DFT results

With r2SCAN meta-GGA, we obtain for LaO₉V₃ in #11 an average volume per atom of 13.3 Å3/atom.

With Boltzmann equation in PET-OMAD, on a structure that the potential relaxed and DFT didn't, we obtain for aluminium nitride (AlN) in #186 (temperature: 300, grain: 20) a direction-averaged κ_L for 20 nm grains at 300 K from the phonon BTE with an MLIP of 34.92 W/mK.

With r2SCAN+rVV10, we obtain for Cu₂SeSiTe₂(021) in #9 (remark: may be polar) a surface energy of 0.49 J m-2.

Calculations on telluropalladinite (Pd₉Te₄) with r2SCAN, with independent particles yield an Im(ñ) of the film at 365 nm of 2.23 and an index of refraction of the film at 365 nm of 2.15.

Calculations on scandium oxysulphide (Sc₂O₂S) in #194 with r2SCAN meta-GGA yield a ΔE_f of -3.35 eV per atom. Measurements on it find a formation enthalpy of -1828 kJ/mol (hexagonal, 298 K).

With r2SCAN meta-GGA, we obtain for HoIn₃ in #221 a r2SCAN electron-phonon resistivity at 300 K in the lowest-resistivity direction, including any SOC correction of 12.75 μΩ cm.

With r2SCANh, we obtain for As₃Ca₂Ge₂P in #5 a ΔE_f of -0.62 eV per atom.

Calculations on InGaTeO6 in P321 with r2SCAN meta-GGA yield a G-modulus of 82 GPa and an elastic modulus of 214 GPa.

With r2SCAN+U, we obtain for Ni34Mn3O40 in I4/mmm (remark: without scattering by spins) a directionally averaged isotopically pure lattice thermal conductivity κ_lat at 300 K from the Boltzmann transport equation with r²SCAN+U of 16.66 W/mK.

With HSE06 hybrid DFT, we obtain for As₆Re₄Se₃ in #160 a calculated energy band gap of 0.00 eV.

With ensemble Monte Carlo (on r2SCAN's valleys corrected by HSE06), we obtain for Al2TeSe in P-6m2 an electron mobility parallel to the electric field (Monte Carlo) of 77 cm² V⁻¹ s⁻¹, an average electron energy at 20 kV/cm of 0.040 eV, a mean electron velocity over the first 50 nm of travel (E = 20 kV/cm) of 0.14 10⁷ cm/s and a drift velocity of electrons in an electric field of 20 kV/cm of 0.142 10⁷ cm/s.

With r2SCAN+rVV10, harmonic, we obtain for AgS2 in Pa-3 a square root of the one-axis MSD of silver atoms at 298 K from vdW-corrected r²SCAN of 0.1149 Å.

Calculations on Sn(SO4)2 in C2/c with r2SCAN+rVV10 yield a bulk modulus B_0 of 17 GPa.

Calculations on MoV₂W in #225 with r2SCAN, for the best-conducting or the mean polarisation (remark: above a zero of ε1 at 1.95 eV that is too damped to count) yield an energy of the first plasmon for the polarisation of highest conductivity or averaged over polarisations of 11.35 eV.

With r2SCAN+rVV10, we obtain for Co₃Sb₈Th₄ in #111 a bulk modulus B_0 of 94 GPa.

With a photodiode's simulation (drift-diffusion, with HSE06's gap and AMSET on r2SCAN's bands), we obtain for scheelite hafnium germanate a η × f_3dB of 0.00 GHz and a QE at 248 nm of 0.00 %.

With r2SCAN with independent particles and r2SCANh's gap, at 589 nm, we obtain for O₄S₃Tb₄ in #38 (gap: own, wavelength: 589, thickness: 500) (remark: 4f levels left out) a real part of the refractive index at 589 nm (provided the direct gap exceeds the photon energy) of 2.418 and a double refraction at 589 nm (if that is longer than the direct-gap wavelength) of 0.603.

With r2SCAN+rVV10, we obtain for arsenopyrite-type AsFeTe a net magnetic moment μ of 0.00 μB/atom.

With DFT (PBEsol), we obtain for anti-Th3P4-type Bi₃La₄ an average linear CTE at 300 K from full quasi-harmonic PBEsol calculations of 12.3 10⁻⁶/K and a degree of cancellation of the positive part of the thermal expansion by negative-γ phonon modes at 300 K with the PBEsol functional of 0.00 %.

With r2SCAN+rVV10, we obtain for AlNOZn in #26 a calculated energy band gap of 2.47 eV.

Calculations on the (211) surface of Sr3BiN in Pm-3m with r2SCAN+rVV10 yield a surface energy of 0.92 J m-2.

Calculations on ScTi2Sn in Cmcm with r2SCAN meta-GGA yield a density of 5.25 g/cc, an energy relative to the most stable decomposition products of -4 meV atom⁻¹, an E_coh of 4.61 eV per atom and a DOS at the Fermi level of 0.63 per eV per atom.

Calculations on As₇In₈Sb in #216 with r2SCAN meta-GGA yield a G-modulus of 27 GPa and an elastic modulus of 71 GPa.

With strained cells' levels (r2SCAN, without spin-orbit coupling), we obtain for wurtzite gallium(III) phosphide a valence-band deformation potential of 2.8 eV.